Simulation summary

When the decomposition of surface-bound MoOCl4 to surface-bound MoCl4 and O on Mo(110) with 8.0 coadsorbed Cl atoms per nm² (1.12 nm² of surface per periodic cell) is calculated with harmonic transition-state theory on r2SCAN+rVV10//rev-vdW-DF2 (remark: the same calculation in rev-vdW-DF2 missed its lab check on clean surfaces' barriers; the layer rearranges into a higher form than its reference, and a lower one may exist; an adsorbed state may be short-lived; may be too fast, as any rise to the separated fragments isn't counted), the log10(kf/s⁻¹) at 200 °C is 8.8, the log10(kf/s⁻¹) at 300 °C is 9.6 and the log10(kf/s⁻¹) at 400 °C is 10.1.
We ran PBEsol on HSE06 geometries on the Cu_Al defect in α-alumina (charge 0, spin 1, about C3 symmetry, nucleus: O with 4 Al at 1.85 to 1.98 Å, 4.18 Å from the atom with the most spin, mean of 3 alike) and found that its isotropic hyperfine interaction with the oxygen-17 nucleus is -1.90 MHz, its anisotropic ¹⁷O hyperfine coupling constant b (A∥ = a + 2b) is -1.16 MHz, its ¹⁷O NQCC is 2.22 MHz and its net spin within the atom's Voronoi cell is 0.013 electrons.